Calculated properties

HgIn2Se3 [C2/m, #12]
functional: DFT (r2SCAN)
r2SCAN electronic dielectric constant: 6.89

zircon-type LuO4V
functional: DFT (r2SCAN)
r2SCAN electronic dielectric constant: 4.12

Ca2Mg2P3 [C2/m, #12]
functional: DFT (r2SCAN)
r2SCAN electronic dielectric constant: 7.89

AgCdCuS4Si [I-4, #82]
functional: DFT (r2SCAN)
r2SCAN electronic dielectric constant: 6.48

SrTa2O6 [Pnma]
functional: DFT (r2SCAN)
r2SCAN electronic dielectric constant: 4.46

Ag2CdS4Si [I-42m, #121]
functional: DFT (r2SCAN)
r2SCAN electronic dielectric constant: 5.86

OSr3Te2 [C2/c, #15]
functional: DFT (r2SCAN)
r2SCAN electronic dielectric constant: 4.80

Au3Sb4Y3 [I-43d, #220]
functional: DFT (r2SCAN)
r2SCAN electronic dielectric constant: 22.46